- CdSe (cadmium selenide) [R3m], uniaxial strain ε = -1% along [1-100]: HSE06 calculated Eg 1.5 eV [observed: unstrained CdSe (phase not stated): band gap = 1.74 eV (bulk, direct)]